Calculated properties

At the DFT-r2SCAN level, monoclinic Co$_5$PtNi$_2$ [Cm, No. 8] shows a mean bond length at the Co site for 12-fold coordination of 2.521 Å.

At the DFT-PBEsol level, monoclinic V$_8$Co$_3$Pd$_9$ [Cm, No. 8] (remark: doubtful) shows a mean bond length at the Co site for 12-fold coordination of 2.604 Å and a mean bond length at the Pd site for 12-fold coordination of 2.668 Å.

At the DFT-r2SCAN level, monoclinic VCo$_5$ [C2/m, No. 12] (remark: doubtful) shows a mean bond length at the Co site for 12-fold coordination of 2.505 Å.

At the DFT-PBEsol level, Ir10CoNi [Cm] shows a mean bond length at the Co site for 12-fold coordination of 2.658 Å and a mean bond length at the Ni site for 12-fold coordination of 2.662 Å.